First-principles data

formula; symmetry; theory; volume [Å³ per atom]
HgMgF4; P21/c; r2SCAN meta-GGA; 12.5